Computed values

formula	system	functional	remark	Zr Bader charge (ground state) [e]	Bader atomic charge q(Zr) in the core-hole final state, hole charge counted [e]
surface-hydroxylated m-ZrO2(-111) (4.5 OH_br/nm²)	surface Zr atom (bonded to 8 O; 1.9 Å below the adsorbate-free surface's top heavy atom) beside reacted B2H6 (rearranged), areal coverage of 0.75 per square nanometer	r2SCAN on r2SCAN+rVV10 geometries	other products may be lower	2.67	2.71